DFT results

crystal & symmetry & system & functional & remark & result \\
\hline
bare Ru(0001) & - & reaction RuCpEt(CO)2 → Ru(C5H5)Et(CO)* + CO* (RuCpEt(CO)2 = dicarbonyl(cyclopentadienyl)(ethyl)ruthenium) at a full inhibitor layer of butanethiol (bound by BuSH → C4H9S* + ½ H2; 5.7 per nm²), less one molecule per cell,, 1.57 nm² cell & r2SCAN+rVV10 & not checked against measurements; the inhibitors move aside, over an unknown barrier & E(adsorbed products) − E(separated reactants) -0.68 eV \\
amorphous InGaZnO4 (cooled at 270 K/ps) & - & In atom (bonded to 6 O; 3.83 Å from the defect) at interstitial H (charge -1; as a hydroxyl; nearest metals Zn at 2.4 Å, Ga at 2.4 Å, Ga at 2.8 Å, Ga at 3.4 Å and Ga at 3.6 Å) & LAK on r2SCAN geometries & such values missed their lab check, which had only other elements; a learned potential made the glass; metals trap two of the electrons, and in HSE06 such forms are almost never as stable as charge +1; includes a lasting rearrangement of the glass & ¹¹⁵In quadrupolar coupling constant C_Q -110 MHz \\
diamond cubic Si & Fd-3m & Au on Si's site next to C on Si's site, charge -1, C3v symmetry, local vibrational mode: the only one, 2-fold degenerate & DFT (r2SCAN) & - & harmonic isotopic shift Δν relative to ¹²C on ¹³C labeling of the defect's C atom -21.2 cm^-1 \\
a-SiO2 with an OH site density of 4.1 sites/nm² & - & reaction O-H* + CoCp2 → O-Co(C5H5)* + CpH (CoCp2 = bis(cyclopentadienyl)cobalt) at a full inhibitor layer of (dimethylamino)trimethylsilane (bound by SiMe3(NMe2) + H* → SiC3H9* + C2H7N; 2.8 per nm²), 1.45 nm² of surface per supercell & rev-vdW-DF2//r2SCAN+rVV10 & not checked against measurements; a higher saddle may lie on the way; from a constrained structure, not a true saddle; one patch of a glass that a learned potential made; the slab has a lower form & TS energy relative to separated reactants 2.55 eV; Ea from the adsorbed state 3.00 eV; inhibitor-induced shift in transition-state energy (inhibited minus uninhibited surface, each at its best site) 2.60 eV \\